{"compound": "Rb₂FeSnCl₆", "space_group": "Immm, orthorhombic", "method": "r2SCAN+U+rVV10", "mh* along a [m_0]": 0.97, "effective hole mass parallel to b [m_0]": 1.0, "effective hole mass along the crystallographic c axis [m_0]": 1.0}
{"compound": "Zr3FeIr2", "space_group": "Cmmm", "method": "DFT-r2SCAN", "plasma frequency [eV]": 4.33, "root-mean-square Fermi velocity [×10⁵ m/s]": 4.46, "ρ0λ product [×10⁻¹⁶ Ω m²]": 12.7, "lowest plasma frequency ωp [eV]": 4.30, "ħω_p (max) [eV]": 4.35, "best-axis ρλ [×10⁻¹⁶ Ω m²]": 12.2}